| formula | functional | remark | E(substitutional La) − E(most stable La state there) [eV] | relative energy of the substitutional La–vacancy pair on Rh sites, referenced to the most stable La state there [eV] |
|---|---|---|---|---|
| diffusion of La through the fcc Rh lattice | RPBE | the same calculation in r2SCAN missed its lab check | 0.00 | 0.67 |